{"formula": "InGaN2", "sg": "Cm", "case": "+1.5% uniaxial strain along [100]", "xc": "PBE", "ΔE vs. the undeformed cell [meV per atom]": 1.768, "σ (uniaxial, tension positive) [GPa]": 2.824}
{"formula": "monoclinic Sn2NiCu3Ag2", "sg": "Pm, monoclinic", "case": "uniaxial strain ε = +2% along [001]", "xc": "MACE-MPA-0 (machine-learned potential)", "ΔE vs. the undeformed cell [meV per atom]": 1.610, "σ (uniaxial, tension positive) [GPa]": 1.560}
{"formula": "monoclinic indium metaphosphate", "sg": "Cc, monoclinic", "case": "biaxial ε∥ = -0.5%, (001) plane", "xc": "PBE", "ΔE vs. the undeformed cell [meV per atom]": 0.380, "average in-plane normal stress (+ tensile, − compressive) [GPa]": -0.567}
{"formula": "tetragonal bismuth oxyselenide", "sg": "I4/mmm, tetragonal", "case": "biaxial ε∥ = +0.8%, (001) plane", "xc": "PBEsol", "ΔE vs. the undeformed cell [meV per atom]": 1.312, "average in-plane normal stress (+ tensile, − compressive) [GPa]": 1.600}